First-principles data

Zr2Si3 [Fdd2] | DFT-PBEsol | near-Fermi-level density of states (DOS, window half-width ≈ 0.2 eV) 0.512 states/eV per atom | shear modulus (VRH average) 63.59 GPa | Young's modulus E in the Hill approximation 166.0 GPa | Poisson's ratio (Hill) 0.305 | aggregate compressional wave velocity VP 6.434 km s⁻¹ | polycrystalline shear wave velocity 3.408 km s⁻¹